DFT results

A surface Hf atom (bonded to 3 O and 3 F, and to S of the adsorbate; 2.7 Å below the adsorbate-free surface's top heavy atom) beside intact adsorbed EtSH on amorphous HfO2 with 6.7 F per nm² (coverage 0.84 per nm²) was studied in r²SCAN on r²SCAN+rVV10 geometries (remark: one small patch, and a learned potential made the glass; the surface is metastable, as it has a lower form), where its ground-state q_Bader(Hf) equals 2.65 e and its final-state Bader charge of Hf, including the core-hole charge equals 2.77 e.